DFT results

* NiSi2 in Fm-3m, Pt migration by the interstitial mechanism: r2SCAN meta-GGA (remark: not checked against measurements) Em (3D) 2.42 eV, formation energy of the highest transition state for Pt migration, referenced to bulk Pt 3.49 eV